Computed values

With DFT-r2SCAN, we obtain for the Rh-Be-Zn compound Rh5Be6Zn [Immm, no. 71] an Im ε_inter at ħω = 0.5 eV of 65, an Im ε_inter at ħω = 0.75 eV of 40, an Im ε_inter at ħω = 1 eV of 25, an Im ε_inter at ħω = 1.25 eV of 20, an Im ε_inter at ħω = 1.5 eV of 17 and an Im ε_inter at ħω = 2 eV of 18.
With DFT-r2SCAN, we obtain for Ti2Mn3Fe [P63/mmc] a DOS at the Fermi level of 0.70 per eV per atom.